CoNi8In5 (space group Amm2, orthorhombic), double counting: fixed, kelvin: 600 by PBEsol+DMFT at 600 K with a fixed double counting -> relative DMFT spectral weight of the magnetic ions at the poorer gap edge (taken as 0 for no gap or a gap set by a wide band) 0.0 %
LiMgCrF6 (space group P4_2nm, tetragonal), double counting: following, kelvin: 600 by PBEsol+DMFT at 600 K -> relative DMFT spectral weight of the magnetic ions at the poorer gap edge (taken as 0 for no gap or a gap set by a wide band) 87 %, site-averaged persistent magnetic moment μ_Cr in DMFT 2.9 μ_B